Simulation summary

gold (Au) (+3% uniaxial deformation along [110]) was studied in DFT-HSE06, where its DOS near E_F (about ±0.2 eV) equals 0.235 states/eV per atom and its mean magnitude of the group velocity on the Fermi surface equals 16.28 10⁵ m/s.

Within DFT-HSE06, Hf₃TaAs [Pm3̄m, No. 221] is found to have a DOS near E_F (about ±0.2 eV) of 0.407 states/eV per atom, a shear modulus (VRH average) of 62.62 GPa, a Hill-averaged Young's modulus of 161.5 GPa, an elastic stiffness constant C11 of 300.8 GPa, an elastic stiffness constant C12 of 41.52 GPa and an elastic stiffness constant C44 of 36.65 GPa.

Within vdW-DF2, Ag5Se [P-62m] is found to have a DOS near E_F (about ±0.2 eV) of 0.235 states/eV per atom.

B1 indium phosphide (-2.25% strain along [111], no Poisson relaxation) was studied in DFT-HSE06, where its DOS near E_F (about ±0.2 eV) equals 0.425 states/eV per atom, its mean magnitude of the group velocity on the Fermi surface equals 7.750 10⁵ m/s, its E_strain equals 4.214 meV per atom and its longitudinal stress in uniaxial tension (+) or compression (−) equals -3.106 GPa.

Within DFT-PBEsol, TaPd₃ [Pmmn, No. 59] (cell parameters taken from TaNi₃) is found to have a DOS near E_F (about ±0.2 eV) of 0.416 states/eV per atom.

Within AM05, Zr₂Co₂Ag [Immm, No. 71] ((001)-plane biaxial strain: +1.5%, cell clamped out of plane) is found to have a DOS near E_F (about ±0.2 eV) of 0.876 states/eV per atom, a spin polarization near the Fermi level of -4.69 % and a maximum spin magnetic moment on a single atom of 0.416 μB.

LaY3 [P-6m2] was studied in DFT-PBEsol, where its DOS near E_F (about ±0.2 eV) equals 1.878 states/eV per atom, its mean magnitude of the group velocity on the Fermi surface equals 2.202 10⁵ m/s, its shear modulus (VRH average) equals 19.54 GPa, its Hill-averaged Young's modulus equals 49.84 GPa, its elastic stiffness constant C11 equals 61.65 GPa and its elastic stiffness constant C12 equals 21.61 GPa.

VTiCN [P4/nmm, No. 129] was studied in DFT (LDA), where its DOS near E_F (about ±0.2 eV) equals 0.516 states/eV per atom.

LaNiZnGe [R3m, No. 160] was studied in DFT-r2SCAN, where its DOS near E_F (about ±0.2 eV) equals 0.622 states/eV per atom, its mean magnitude of the group velocity on the Fermi surface equals 3.914 10⁵ m/s, its direction-averaged ω_p equals 4.082 eV, its basal-plane Drude plasma energy ħω_p equals 4.418 eV, its Drude plasma frequency for light polarized along c equals 3.311 eV and its direction-averaged ρλ equals 14.53 10⁻¹⁶ Ω m².

HfAg₅ [P4/mmm, No. 123] was studied in HISS, where its DOS near E_F (about ±0.2 eV) equals 0.469 states/eV per atom.

TiAg3 [P63/mmc] (+2% biaxial strain in the (0001) plane) was studied in DFT-r2SCAN, where its DOS near E_F (about ±0.2 eV) equals 0.713 states/eV per atom, its spin polarization near the Fermi level equals 34.18 % and its maximum spin magnetic moment on a single atom equals 1.278 μB.

Within AM05, CuNi₂AuN [P4/mmm, No. 123] is found to have a DOS near E_F (about ±0.2 eV) of 0.516 states/eV per atom.

FeCo₂AlC [P4/mmm, No. 123] (under biaxial strain of -2% in the (100) plane) was studied in DFT-HSE06, where its DOS near E_F (about ±0.2 eV) equals 0.071 states/eV per atom, its spin polarization near the Fermi level equals 32.25 % and its maximum spin magnetic moment on a single atom equals 2.546 μB.

Within DFT-r2SCAN, Mg₂Zr₂Li [I4/mmm, No. 139] is found to have a DOS near E_F (about ±0.2 eV) of 0.922 states/eV per atom.

Within MS2, VNb₆In [Pm3̄, No. 200] is found to have a DOS near E_F (about ±0.2 eV) of 1.053 states/eV per atom.

Within WC, Nb3C [Immm] is found to have a DOS near E_F (about ±0.2 eV) of 0.747 states/eV per atom and a mean magnitude of the group velocity on the Fermi surface of 3.325 10⁵ m/s.

Within WC, CaLaPt₄ [F4̄3m, No. 216] is found to have a DOS near E_F (about ±0.2 eV) of 0.748 states/eV per atom.

Within DFT-r2SCAN, Ta3Si [I4/mmm] is found to have a DOS near E_F (about ±0.2 eV) of 0.873 states/eV per atom, a direction-averaged ω_p of 4.912 eV, a basal-plane Drude plasma energy ħω_p of 5.441 eV, a Drude plasma frequency for light polarized along c of 3.632 eV, a direction-averaged ρλ of 10.43 10⁻¹⁶ Ω m² and an in-plane ρ_0 × λ (⊥ c) of 9.082 10⁻¹⁶ Ω m².

V₃Au₅ [Amm2, No. 38] was studied in BLYP (remark: doubtful), where its DOS near E_F (about ±0.2 eV) equals 1.015 states/eV per atom, its spin polarization near the Fermi level equals 24.00 % and its maximum spin magnetic moment on a single atom equals 1.846 μB.

Within DFT-r2SCAN, RhCu [P4mm] is found to have a DOS near E_F (about ±0.2 eV) of 1.137 states/eV per atom, a direction-averaged ω_p of 5.012 eV, a basal-plane Drude plasma energy ħω_p of 5.356 eV, a Drude plasma frequency for light polarized along c of 4.242 eV, a direction-averaged ρλ of 7.451 10⁻¹⁶ Ω m² and an in-plane ρ_0 × λ (⊥ c) of 6.345 10⁻¹⁶ Ω m².

TiAg5 [P4/mmm] was studied in DFT (LDA), where its DOS near E_F (about ±0.2 eV) equals 0.699 states/eV per atom.

ZrTaNb2 [Fm-3m] was studied in DFT-PBEsol, where its DOS near E_F (about ±0.2 eV) equals 1.707 states/eV per atom, its mean magnitude of the group velocity on the Fermi surface equals 4.449 10⁵ m/s, its shear modulus (VRH average) equals 30.25 GPa, its Hill-averaged Young's modulus equals 85.40 GPa, its elastic stiffness constant C11 equals 212.3 GPa and its elastic stiffness constant C12 equals 135.1 GPa.

Within DFT (LDA), NaZrS₂ [R3̄m, No. 166] is found to have a DOS near E_F (about ±0.2 eV) of 0.410 states/eV per atom and a mean magnitude of the group velocity on the Fermi surface of 5.012 10⁵ m/s.

Within DFT-r2SCAN, MgLaAgAu [R3m, No. 160] is found to have a DOS near E_F (about ±0.2 eV) of 0.661 states/eV per atom, a mean magnitude of the group velocity on the Fermi surface of 5.246 10⁵ m/s, a direction-averaged ω_p of 5.020 eV, a basal-plane Drude plasma energy ħω_p of 5.553 eV, a Drude plasma frequency for light polarized along c of 3.730 eV and a direction-averaged ρλ of 12.13 10⁻¹⁶ Ω m².